First-principles data

| crystal | space group | case | theory | remark | average electron effective mass [m_e] |
|---|---|---|---|---|---|
| HfMo2S8 | P-3m1, trigonal | - | GLLB-SC | - | 0.81 |
| C8H20Cu2I2N4S4 | P-1, triclinic | 0.5 GPa | r2SCAN+D3(BJ) | doubtful: the k-points may have missed a band edge, or a crossing of bands | 6.79 |
| xenon | Fm-3m, cubic | 2 GPa | rev-vdW-DF2 | - | 0.32 |
| CI3F | Pnma, orthorhombic | 1.5 GPa | r2SCAN+rVV10 | doubtful | 1.51 |
| ordered CuCNTe0.5Se0.5 | P3m1, trigonal | - | PBEsol | - | 0.41 |
| Sr2TeSeV4O16 | C2/m, monoclinic | 3 GPa | PBEsol | - | 1.18 |
| Cu2SiSe3 | Cc, monoclinic | - | LDA | - | 0.07 |
| MgScInSiO6 | R3, rhombohedral | - | HSE06 | - | 0.43 |
| LiYPo2 | R-3m, rhombohedral | - | LDA (VWN) | - | 0.37 |
| SrNiSeO6 | P312, trigonal | - | PBEsol | - | 2.00 |
| germanium tetrabromide | I-42m, tetragonal | 6 GPa | rVV10 | - | 0.58 |
| ScSbSe3 | P21/m, monoclinic | under biaxial strain of +0.8% in the (001) plane | HSE06+D3 | - | 0.57 |
| ordered In0.5Al1.5S0.5Te2.5 | Cm, monoclinic | - | LDA | - | 0.30 |
| C8H7ClO2Ru | P-1 | +3% biaxial strain in the (001) plane, other dimensions held | rVV10 | - | 2.65 |
| Cs2LiNF6 | Fm-3m, cubic | 3 GPa | LDA | - | 1.75 |
| In3Al4As6Sb | Imm2 | on the lattice of Ga3Al4As6Sb | PBEsol | - | 0.11 |
| Tl3SbF6 | R3 | - | PBEsol | - | 1.21 |
| C3H3IO2 | Cmce, orthorhombic | - | vdW-DF-cx | - | 2.08 |
| Rb3TaS4 | I-43m, cubic | fixed Rb3TaSe4 cell | AM05 | - | 0.91 |
| Hg2Zn5Se7 | I-4m2, tetragonal | - | HSE06 | - | 0.10 |
| RbCdCO3H | P-6m2, hexagonal | - | PBEsol | - | 0.33 |
| LiScRhSb | F-43m, cubic | - | HISS | - | 0.39 |
| LaCsSe2 | R-3m | - | r2SCAN | - | 0.58 |
| Mg4CdSnS6 | P2/m | - | PBEsol | - | 0.31 |
| C4H7BrClNS2 | Cc, monoclinic | - | HSE06 | doubtful | 6.45 |
| RbKTiCl6 | I-4, tetragonal | fixed RbKZrCl6 cell | PBEsol | doubtful | 2.76 |
| arsenic trioxide | R3m, rhombohedral | uniaxially strained by -3% along [1-100] | HSE06+D3 | doubtful | 1.24 |
| ZrPtS4 | P2/m, monoclinic | - | r2SCAN+D3(BJ) | - | 0.45 |
| C10H14N4O3 | P-1, triclinic | - | r2SCAN+D3(BJ) | doubtful: the cell isn't fully relaxed | 1.60 |
| ilmenite-type magnesium metagermanate | R-3, rhombohedral | uniaxially strained by +1% along [0001] | PBEsol | - | 0.33 |
| ordered LaIn0.5Ga0.5CO | P3m1, trigonal | - | PBEsol | - | 0.26 |
| ordered Zr0.5Ti0.5O2 | P2/c, monoclinic | -3% (010) biaxial strain, out-of-plane dimension fixed | PBEsol | - | 1.72 |